First-principles data

Compound & Space group & Case & Method & Remark & Result \\
\hline
anatase-type TiO$_2$ with Ti-site co-doping by 1 Bi and 1 Ta per 8 formula units & - & lowest-energy configuration found, relaxed to zero stress, space group P1, parent anatase axes with a ≤ b, single domain at 0 K and constant strain & DFT (PBEsol) & the same calculation in r2SCAN+rVV10 missed its lab check; the cell is polar, so this may be a frozen ferroelectric's response & permittivity between fields of ±1 MV/cm (along a) 54.3; polarization induced by 1 MV/cm (along a, in the stiffer sense) 4.65 μC/cm²; energy density stored at 1 MV/cm (along a, in the stiffer sense) 2.29 J/cm³; polarization induced by 1 MV/cm (along a, in the softer sense) 4.80 μC/cm²; energy density stored at 1 MV/cm (along a, in the softer sense) 2.36 J/cm³ \\
TiCl4 adsorbed on bare Re(0001) & - & coverage 0.95 per nm², intact & r2SCAN+rVV10 & - & net Bader charge on the adsorbate -0.82 e; work function change on adsorption -0.29 eV \\
amorphous In-Zn oxide (In:Zn = 5:1) & - & O atom (bonded to 4 In; 3.97 Å from the defect) (the higher in coupling of 2 such) at an O vacancy (charge +2; the missing O was bonded to 4 In; nearest metals In at 2.1 Å, In at 2.2 Å, In at 2.3 Å, In at 2.3 Å and In at 3.4 Å) & HSE06 on r2SCAN geometries & such values missed their lab check; a learned potential made the glass; includes a lasting rearrangement of the glass & quadrupole coupling C_Q of ¹⁷O 2.55 MHz \\
interstitial H in a non-crystalline In-Ga-Zn mixed oxide (In:Ga:Zn = 2:1:3 by moles of metal) & - & q = +1, H attached to an O that binds In at 2.16 Å, In at 2.22 Å and Zn at 2.28 Å, with the second-nearest O 2.39 Å from H & DFT (r2SCAN) & a learned potential made the glass; this method's wavenumbers just missed their lab check & harmonic O-H stretch wavenumber 3773 cm-1; O-H bond length 0.964 Å; Bader charge of H 0.58 e \\
F at the Σ5 (001) twist boundary in face-centred cubic Ir & - & Γ = 1/0.74 atoms/nm² & RPBE & the same calculation in r2SCAN missed its lab check & segregation energy from a substitutional site in bulk Ir (negative if bound) (most stable site) -1.49 eV \\
the third intermediate in the aqueous cleavage of the Si-O bond of SiF3-OSi(OH)3 (a cluster model of SiO2) by water (helped by ethylenediamine) & - & 3 further explicit waters, etchant at 1 mol/L, associative path; at this point: adduct & ωB97M-V/SMD//B3LYP-D4 & - & Si-O Wiberg bond order (bond to the leaving group) 0.55; intrinsic atomic orbital charge on the central Si 1.90 e; intrinsic atomic orbital charge on the leaving O -1.05 e \\
clean monoclinic HfO$_2$($\bar{1}$11) slab & - & surface O atom (bonded to 3 Hf, and to Hf of the adsorbate; 0.4 Å below the adsorbate-free surface's top heavy atom; one of 2 alike) beside the adsorbed product of the step HfCp(NMe2)3 → Hf(C5H5)(NMe2)2* + NMe2*, adsorbed at an areal density of 0.76/nm² & r2SCAN on r2SCAN+rVV10 geometries & the product may have lower forms & Bader charge of O (ground state) -1.36 e; Bader charge of O (with the core hole, counting its charge) -0.83 e \\
wurtzite AlN with 2.08% of the anions replaced by P & - & monodomain state, Al$_{48}$PN$_{47}$ cell at its equilibrium lattice parameters & r2SCAN+rVV10 & not checked against measurements & piezoelectric constant e33 1.50 C/m²; piezoelectric constant e31 -0.58 C/m²; piezoelectric constant e15 -0.31 C/m²; piezoelectric constant e31,f of a clamped film -1.00 C/m² \\
Al3Zr & I4/mmm & Co on Zr's site, D023 structure & PBEsol + defect scattering theory & not checked against measurements; it's magnetic in only some functionals & residual resistivity in the dilute limit (averaged over directions) 61.4 μΩ cm per at.% \\
the gas-phase ligand exchange B(CH3)3 + SiH2Cl2 → BCl(CH3)2 + SiH2ClCH3 & - & - & transition-state theory with Eckart tunneling on ωB97M-V//ωB97X-D3(BJ) & not checked against measurements & log10 of the reaction probability per collision (100 °C, high-pressure limit) -29.8; log10 of the reaction probability per collision (200 °C, high-pressure limit) -24.7; log10 of the reaction probability per collision (300 °C, high-pressure limit) -21.4; log10 of the reaction probability per collision (400 °C, high-pressure limit) -19.0 \\
amorphous mixed oxide of indium, gallium and zinc in the atomic proportions 2:2:1 & - & O atom (bonded to 2 In and 2 Ga at 1.86 to 2.23 Å), non-defective cell, melt-quench realization 7 & HSE06 on r2SCAN geometries & such values missed their lab check; a learned potential made the glass & quadrupole coupling C_Q of ¹⁷O -2.43 MHz \\
Si(100)-2×1:H, with a single H on every dimer atom & - & reaction Si-H* + SiCl4 → Si-Cl* + SiHCl3, 1.18 nm² surface unit cell & HSE06-D3(BJ)//r2SCAN+rVV10 & r2SCAN+rVV10 missed its lab check on barriers & activation barrier (from the adsorbed state) 1.56 eV; transition-state energy (relative to the separated reactants) 1.10 eV \\
gas-phase reaction [BaEt2]2 → 2 BaEt2 & - & - & a collision-limit estimate on ωB97M(2)//PBE0-D3(BJ) & not checked against measurements & log10 of an upper bound on the high-pressure rate constant in s⁻¹ (200 °C) -3.9; log10 of an upper bound on the high-pressure rate constant in s⁻¹ (300 °C) 0.2; log10 of an upper bound on the high-pressure rate constant in s⁻¹ (400 °C) 3.0 \\
gas-phase conversion of MoOF$_4$ to MoO(SiH$_3$)F$_3$ via silylation by SiH$_4$ with release of HF & - & - & transition-state theory with Eckart tunneling on r2SCAN-D4//ωB97X-D3(BJ) (ωB97X-V for some structures) & not checked against measurements & log10 of the rate constant in cm³ molecule⁻¹ s⁻¹ (100 °C, high-pressure limit) -36.6; log10 of the rate constant in cm³ molecule⁻¹ s⁻¹ (200 °C, high-pressure limit) -31.6; log10 of the rate constant in cm³ molecule⁻¹ s⁻¹ (300 °C, high-pressure limit) -28.2; log10 of the rate constant in cm³ molecule⁻¹ s⁻¹ (400 °C, high-pressure limit) -25.8 \\
interstitial nitrogen at the Σ3 (112)[1$\bar{1}$0] symmetric tilt GB in NiAl (CsCl structure type) & - & Γ = 1/0.80 atoms/nm² & RPBE & not checked against measurements & Rice-Wang change in the work of separation per solute atom (negative if embrittling) (solute at its most stable site on either fracture surface) -1.12 eV \\
tetragonal (P42/nmc) Hf0.5Zr0.5O2 with Sc on 6.25% of the cation sites and compensating vacancies on 1.56% of the O sites & - & clamped to the polar phase's (111) plane at +1% biaxial strain, in its own lowest orientation, one quasi-random Hf15Zr15Sc2O63 cell & DFT (PBEsol) & the same calculation in r2SCAN+rVV10 missed its lab check & energy relative to the polar Pca21 film 30.7 meV per formula unit \\
transition state of the gas-phase protolysis Ir(MeCp)(chd) + CH3OH → Ir(CH3O)(chd) + MeCpH & - & singlet path; MeCpH: 1-methylcyclopentadiene, chd: 1,3-cyclohexadiene & ωB97X-D3(BJ) & - & H-C distance (forming bond) 1.39 Å; H-C Mayer bond order (forming bond) 0.50 \\
defect complex of an oxygen vacancy and an added chlorine atom near the a-SiO$_2$/a-InGaZnO$_4$ heterointerface & - & 6.4 Å from interface 1 on the amorphous InGaZnO$_4$ side & DFT (r2SCAN) & one site in one model; a nearby site is lower; a lower state of another sort isn't counted; a lower structure may be missing; not checked against measurements & passivation reaction energy (negative if exothermic) exchanging atoms with Cl2 molecules (Fermi level at mid-gap of amorphous InGaZnO4) -1.26 eV; passivation reaction energy (negative if exothermic) from HCl, releasing 1/2 H2 (Fermi level at mid-gap of amorphous InGaZnO4) -0.30 eV \\
amorphous indium gallium oxide with an atomic In:Ga ratio of 1:2 & - & O atom (bonded to 2 In and 2 Ga; 3.71 Å from the defect) at interstitial H (charge +1; as a hydroxyl; nearest metals Ga at 2.4 Å, Ga at 2.4 Å, Ga at 2.7 Å, Ga at 2.8 Å and Ga at 3.0 Å) & HSE06 on r2SCAN geometries & such values missed their lab check; a learned potential made the glass; includes a lasting rearrangement of the glass; the sign means little, as η is near 1 & quadrupole coupling C_Q of ¹⁷O -1.97 MHz \\
a shorted capacitor of wurtzite Al0.67Sc0.33N (0001) between Pt(111) electrodes & - & 16 cation planes thick, ordered alloy with zigzag chains of the rarer cation, fcc Pt strained to fit the film, abrupt single-domain model & spin-polarized r2SCAN+rVV10 on geometries relaxed without spin & the same calculation in r2SCAN+rVV10 missed its lab check; includes any change in the interface's bonding & change in the electron barrier on polarization switching (pointing away from the electrode minus toward it) -0.33 eV \\
Mo(110), with half a layer of O in threefold hollows (2×1) & - & C atom (bonded to H, C and S; one of 2 alike) of intact adsorbed thiophene, coverage 0.89 per nm² & r2SCAN ΔSCF on r2SCAN+rVV10 geometries & its lab check passed, but had no case like this & core-level C 1s binding energy (from the Fermi level, calibrated to one measured line) 284.49 eV \\
monoclinic HZO & Pc & complex formed by an O vacancy and Al substituting for Hf (VO–AlHf), polar orthorhombic phase, Hf and Zr in alternate (001) planes, charge +2, spin 1/2, on the O site with 2 Hf and 2 Zr at a mean 2.19 Å, about C1 symmetry, nucleus: Zr with 7 O at 2.01 to 2.36 Å, 2.36 Å from the atom with the most spin & PBEsol on HSE06 geometries & the isotropic part is numerically unsure by about 3 MHz; the isotropic part lacks core polarization & isotropic ⁹¹Zr hyperfine coupling a 2.44 MHz \\
(2×2) N-adatom reconstruction of InN(0001) (otherwise H-covered) & - & reaction NH2* + H* → NH3(g) (recombinative desorption) at an adatom and the nearest rest atom (N-H and In-NH2), surface cell area 1.30 nm² & transition-state theory on RPBE//r2SCAN+rVV10 & r2SCAN+rVV10 missed its lab check on barriers; the products lie above the transition state & log10 of the rate constant of crossing the barrier in s⁻¹ (400 °C) 1.4; log10 of the rate constant of crossing the barrier in s⁻¹ (550 °C) 3.5; log10 of the rate constant of crossing the barrier in s⁻¹ (700 °C) 5.0 \\
amorphous Al$_2$O$_3$ surface at a coverage of 7.2 OH per nm² & - & Ti atom (bonded to 4 Br, and to 2 O of the surface) of intact adsorbed TiBr4, adsorbed at an areal density of 0.90/nm² & r2SCAN ΔSCF on r2SCAN+rVV10 geometries & its lab check passed, but had no case like this; one small patch, and a learned potential made the glass; the surface is metastable, as it has a lower form; partly dissociated, with a bond stretched by over 18%; its calibration, in a metal, may not carry over; a bond of the surface opens; less sure, as electrons probably drifted into a level that the hole pulls down; less sure for a transition metal in a compound & core-level Ti 2p3/2 binding energy (from the vacuum level of the adsorbate-free surface, calibrated to one measured line) 462.63 eV \\
a Ga dangling bond (backed by two As and one O) near the interface of Al2O3 on cation-terminated In0.5Ga0.5As(001) & - & 0.5 Å into the In0.5Ga0.5As from interface 2, the lower cation-terminated (001) face of In0.5Ga0.5As against Al2O3, total charge 0, reaction: Ga• + NH3 → Ga-NH2 + H & DFT (r2SCAN) & one path at one site in one model; the released atom ends up bonded, not free; only H's modes are counted; not checked against measurements & zero-point correction to the forward barrier (with hydrogen) -0.160 eV; zero-point correction to the forward barrier (with deuterium) -0.113 eV; zero-point correction to the reverse barrier (with hydrogen) -0.137 eV; zero-point correction to the reverse barrier (with deuterium) -0.097 eV; zero-point correction to the reaction energy (with hydrogen) -0.023 eV; zero-point correction to the reaction energy (with deuterium) -0.016 eV \\
bixbyite indium(III) oxide & Ia$\bar{3}$ & N substituting for O (NO), charge 0, spin 1/2, about C1 symmetry, nucleus: In with 1 N at 2.13 Å and 5 O at 2.17 to 2.25 Å, 2.13 Å from the atom with the most spin & r2SCAN on HSE06 geometries & the isotropic part lacks core polarization & isotropic ¹¹⁵In hyperfine coupling a -197 MHz; axial ¹¹⁵In hyperfine coupling b (A∥ = a + 2b) -2.02 MHz \\
non-crystalline Si$_3$N$_4$ with 4.3 surface NH$_2$ and 4.3 surface NH per square nanometer & - & reaction [C8H17O3P]H* + RuO4 → [C8H17O3P]ORuO2(OH)* at a full inhibitor layer of octylphosphonic acid (bound by OctPO3H2 + NH2* → PC8H18O3* + NH3; 4.3 per nm²), less one molecule per cell,, cell footprint 1.16 nm², gas pressure set to 10 Pa & transition-state theory on rev-vdW-DF2//r2SCAN+rVV10 & not checked against measurements; an unconfirmed saddle; its edge-sharing tetrahedra may be unusually reactive; one patch of a glass that a learned potential made; the reference layer relaxed to a lower form; the slab has a lower form; with estimated vibrations & Arrhenius activation energy of the reaction from the adsorbed state (250 °C) 0.94 eV; log10 of the rate constant of the reaction from the adsorbed state in s⁻¹ (250 °C) 2.8; log10 of the reverse rate constant in s⁻¹ (250 °C) -3.3; log10 of the reaction probability per collision (250 °C) -10.8 \\
antiferrodistortive STO & - & Mg substituting for Ti (MgTi), charge -1, spin 1/2, about C1 symmetry, nucleus: O with 2 Ti at 1.90 to 2.06 Å and 4 Sr at 2.75 to 2.79 Å, 5.18 Å from the atom with the most spin & hybrid DFT (HSE06) & this charge is never the stable one; some of the distortion may be the host's own & principal ¹⁷O hyperfine value (smallest in size) 0.70 MHz; principal ¹⁷O hyperfine value (middle in size) 0.80 MHz; principal ¹⁷O hyperfine value (largest in size) -17.9 MHz; core-polarization part of the isotropic ¹⁷O hyperfine coupling 5.39 MHz \\
the gas-phase reaction Al(CH3)I2 → Al(CH3)I + I & - & - & rev-vdW-DF2//PBE0-D3(BJ) & not checked against measurements & reaction enthalpy at 298 K 321.0 kJ/mol \\
β-Ga$_2$O$_3$:Sb (C2/m, [Sb] = 9.5×10²⁰ cm⁻³, on 2.5% of Ga sites) & - & periodic array of neutral dopants, site beside 6 O, at the undoped r2SCAN lattice, a competing form, moved to the site beside 4 O, site symmetry 1 & DFT (r2SCAN) & not checked against measurements & energy relative to the preferred form with site symmetry m 0.32 eV; mean nearest-neighbor distance of Sb 2.040 Å; shortest nearest-neighbor distance of Sb 1.994 Å; longest nearest-neighbor distance of Sb 2.098 Å; displacement of Sb from the lattice site 0.35 Å \\
substitutional Ni on Cu sites at the θ-CuAl$_2$ (101)[010] symmetric tilt boundary & - & GB solute coverage = 1.08 atoms nm⁻² & r2SCAN + Landauer transport & this method missed its lab check on pure metals' clean boundaries; a lower structure of the clean boundary exists; may not be converged & specific resistance added to the clean boundary's 0.019 fΩ m²; specific resistance 0.688 fΩ m²; mean electron reflection probability 40.2 %; Landauer conductance per area 0.5840 ×10¹⁵ S/m² \\
gas-phase dissociation Ir(acac)(C2H4)⁺ → Ir(C2H4) + acac⁺ (rearranged) & - & acac: acetylacetonato & ωB97M-V//ωB97X-D3(BJ) & not checked against measurements & dissociation energy at 0 K 5.16 eV \\